Within DFT (r2SCAN), Nb2WMo2 (R-3m) is found to have a lattice constant a of 4.541 Å, a lattice constant c of 13.91 Å, a density of 11.26 g/cm³, a mean distance to the nearest neighbour of 2.752 Å, a shortest distance from Mo to its first shell of neighbours of 2.739 Å and a longest distance from Mo to its first shell of neighbours of 2.805 Å.
rutile MgF2 (P42/mnm) (-1% biaxial strain in the (001) plane) was studied in DFT (LDA), where its energy relative to the unstrained cell equals 1.348 meV/atom and its mean in-plane stress, positive in tension equals -2.043 GPa.